We ran PET-OMat-S (machine-learned potential) on B1 beryllium telluride and found that its ΔH_f is 0.13 eV atom⁻¹.

When Si3GeTe4I4 (P1, no. 1) is calculated with r2SCAN+D3(BJ), the ΔH_f is -0.31 eV atom⁻¹.

We ran WC on BeZnTe2 (Cm, no. 8) (remark: doubtful: it includes the strain energy of another functional's geometry) and found that its ΔH_f is -0.36 eV atom⁻¹.

We ran TM on GaAlNP (Cc, no. 9) and found that its ΔH_f is -0.59 eV atom⁻¹.